DFT results

HISS predicts that CdHgS2 (P-4m2) (3 + 3 superlattice) has a theoretical bandgap energy of 1.50 eV.